amorphous InGaZnO<sub>4</sub> cooled from the melt at 3 K/ps, Ga atom (bonded to 4 O; 3.54 Å from the defect) at an O vacancy (charge 0; the missing O was bonded to 3 In and 1 Zn; nearest metals Zn at 1.7 Å, In at 1.8 Å, In at 2.6 Å, In at 3.1 Å and In at 3.3 Å); HSE06 on r2SCAN geometries (remark: such values missed their lab check; a learned potential made the glass; the sign means little, as η is near 1); C_Q(⁷¹Ga) -11.5 MHz